Computed values

r2SCAN+rVV10 gives the band of the rock of CH3 bonded to Si (the highest in wavenumber of 3 such; 3 modes per cell) at the reacting site after the step O-H* + SiMe3(NMe2) → O-SiMe3* + HNMe2 on hydroxylated bixbyite In2O3(111), with 3.4 bridging OH per nm² (1.8 nm² cell) (remark: noisy force constants; the product may have lower forms) a share of the named motion in the band of 76 %. r2SCAN+rVV10 gives the band of the rock of CH3 bonded to C (mixed with the twist of CH2 bonded to C and S; C-C stretch of CH3 bonded to C; the higher in wavenumber of 2 such; 2 modes per cell) at the reacting site after the step OH* + EtSH → SEt* + H2O on hydroxylated m-HfO2(-111) with 2.3 terminal and 2.3 bridging OH groups per nm² (1.3 nm² cell) (remark: the product may have lower forms) a share of the named motion in the band of 38 %. r2SCAN+rVV10 predicts that the band of the bend of OH bonded to Si (mixed with the motion of the slab's own bonds; Si-O stretch of OH bonded to Si; 2 modes per cell) at the reacting site before the step O-H* + GaMe3 → O-GaMe2* + CH4 on SiO2(101) (α-cristobalite, 4.9 single silanols/nm²) (1.6 nm² cell) has a share of the named motion in the band of 54 %. r2SCAN+rVV10 predicts that the band of the rock of CH3 bonded to Si (mixed with the antisymmetric Si-C stretch of CH3 bonded to Si; the 2nd highest in wavenumber of 3 such; 2 modes per cell) at the reacting site after the step N-H* + SiMe2(NMe2)2 → N-SiMe2(NMe2)* + HNMe2 on β-Si3N4(0001) surface terminated with 6.0 NH2 and 6.0 NH per nm² (1.5 nm² cell) (remark: the product may have lower forms) has a share of the named motion in the band of 63 %. r2SCAN+rVV10 gives the band of the Si-Si stretch of SiH bonded to two Cl and Si (mixed with the motion of the slab's own bonds; symmetric Si-Cl stretch of Cl bonded to Si; one mode per cell) at the reacting site after the step SiH2Cl2(g) → SiHCl2* + H* (at two neighbouring top atoms (bare Si and bare Si)) on H-terminated Si(111) (apart from the reaction site) (1.2 nm² cell) (remark: the product may have lower forms; less sure, as it couples to atoms that were held) a share of the named motion in the band of 40 %. r2SCAN+rVV10 predicts that the band of the antisymmetric deformation of CH3 bonded to N (mixed with the antisymmetric deformation of CH3 bonded to C; scissor of CH2 bonded to C and N; 7 modes per cell) at the reacting site after the step N-H* + Hf(NEtMe)4 → N-Hf(NEtMe)3* + HNEtMe on AlN(10-10) with 1 ML NH2 atop surface Al and 1 ML H atop surface N (one per site) (0.9 nm² cell) (remark: noisy force constants; the product may have lower forms) has a share of the named motion in the band of 57 %. r2SCAN+rVV10 predicts that the band of the Al-O stretch of OH bonded to two Al (2 modes per cell) at the reacting site before the step O-H* + O-MoF5* → (O)2MoF4* + HF (earlier: MoF6 binds at O-H and loses F as HF) on hydroxyl-terminated α-Al2O3(0001) (15.3 μ-OH/nm²) (1.4 nm² cell) (remark: less sure, as it couples to atoms that were held) has a share of the named motion in the band of 42 %. r2SCAN+rVV10 predicts that the band of the wag of SiH2 bonded to C and Ge (mixed with the rock of CH3 bonded to Si; Si-C stretch of CH3 bonded to Si; one mode per cell) at the reacting site after the step SiH3CH3(g) → SiH2CH3* + H* (at two bonded surface atoms (bare Ge and bare Ge)) on H-terminated Ge(110) (apart from the reaction site) (1.4 nm² cell) (remark: the product may have lower forms) has a share of the named motion in the band of 43 %.